Simulation summary

A sheet of HgZnCl4 (+1.5% uniaxial strain in its plane, at right angles to a shortest lattice vector) was studied in revPBE, where its EA equals 4.95 eV.

Within r²SCAN, a 2D sheet of GeSb₂Te₄ (+1% uniaxial strain in its plane, at right angles to a shortest lattice vector) (remark: doubtful) is found to have an EA of 4.23 eV.

Within HSE06@PBE, a 2D sheet of MoSe₂ (remark: doubtful: the step to a band edge, which was taken from another method's bands, may not hold here) is found to have an EA of 3.31 eV.

Within LDA, a sheet of MoSSe is found to have an EA of 3.90 eV.

A sheet of In4Te2SeS was studied in r2SCAN+rVV10 (remark: doubtful), where its EA equals 4.24 eV.

Within GGA-PBEsol, a 2D sheet of SnPtSe₂S₂ (+4.5% biaxial strain in its plane) is found to have an EA of 4.80 eV.

Within r2SCAN+rVV10, a 2D sheet of GeSb₂SeTe₃ (+1% uniaxial strain along a shortest lattice vector) (remark: doubtful) is found to have an EA of 5.26 eV.

A 2D sheet of HfSe₂ (+1% biaxial strain in its plane) was studied in PBE+SOC, where its EA equals 4.92 eV.

A 2D sheet of Ga₄Te₂SeS (+1% uniaxial strain along a shortest lattice vector) was studied in GGA-PBEsol (remark: doubtful), where its EA equals 4.15 eV.

Within GGA-PBEsol, a 2D sheet of WSe₂ (on the lattice of WS2) is found to have an EA of 3.56 eV.

Within GGA-PBE, a sheet of LiGaBr4 is found to have an EA of 4.90 eV.

A sheet of TiF3 was studied in r²SCAN, where its EA equals 4.74 eV.

A 2D sheet of YTeI (on the lattice of BiTeI) was studied in PW91 (remark: doubtful), where its EA equals 4.18 eV.

A 2D sheet of BiSbSe₃ was studied in GGA-PBE, where its EA equals 4.86 eV.

Within GGA-PBEsol, a sheet of InGaSSe (+1% biaxial strain in its plane) is found to have an EA of 4.61 eV.

A 2D sheet of CdMnCl₄ (+2% uniaxial strain in its plane, at right angles to a shortest lattice vector, other dimensions held) was studied in PBE+U, where its EA equals 3.69 eV.

A 2D sheet of GeC (+1.6% uniaxial strain along a shortest lattice vector, other dimensions held) was studied in PBE+D3, where its EA equals 2.50 eV.

A 2D sheet of Cd₂AsI was studied in GGA-PBE (remark: doubtful), where its EA equals 4.14 eV.

A 2D sheet of PtSSe was studied in WC (remark: doubtful), where its EA equals 4.79 eV.

Within HSE06@PBE, a 2D sheet of Sn₂SSe (+0.8% uniaxial strain in its plane, at right angles to a shortest lattice vector) is found to have an EA of 3.21 eV.

A 2D sheet of Pt₄Se₃S₃Te₂ was studied in PBE+D3(BJ) (remark: doubtful), where its EA equals 4.65 eV.

Within GGA-PBEsol, a 2D sheet of PbBr₂ is found to have an EA of 4.26 eV.

Within HSE03, a 2D sheet of Ga₃P₂N is found to have an EA of 3.15 eV.

Within r²SCAN, a sheet of Sb (remark: doubtful: it relaxed to a cell whose proportions differ from the given one's by over 8%) is found to have an EA of 3.69 eV.

Within MS2, a 2D sheet of Sb₂Br₂ClI₃ (remark: doubtful) is found to have an EA of 4.02 eV.

Within revPBE+D3(BJ), a 2D sheet of Bi₄SSe₂Te₃ (remark: doubtful) is found to have an EA of 4.48 eV.

A 2D sheet of WMoO₆ was studied in GGA-PBEsol (remark: doubtful), where its EA equals 7.39 eV.

Within RPBE, a 2D sheet of GaSe is found to have an EA of 3.64 eV.

A 2D sheet of HfZrSe₄ (+0.8% biaxial strain in its plane) was studied in GGA-PBEsol, where its EA equals 5.11 eV.

Within rSCAN, a 2D sheet of ScSbSeTe₂ (on the lattice of AsSbSeTe2) is found to have an EA of 4.25 eV.

A sheet of HfSTe was studied in r²SCAN (remark: doubtful), where its EA equals 5.24 eV.

Within GGA-PBEsol, a 2D sheet of VSeTe (+1% uniaxial strain along a shortest lattice vector) is found to have an EA of 5.16 eV.